formula	space group	functional	calculated band gap [eV]
ZrSn3O8	Cm	DFT-HSE06	3.7
MgSc2HfN4	P2/m	DFT (LDA)	0.0
Cu5Zn4Sn	P4/mmm, tetragonal	HISS	0.0
NiCo3Ge3Si	R3, rhombohedral	DFT-HSE06	0.0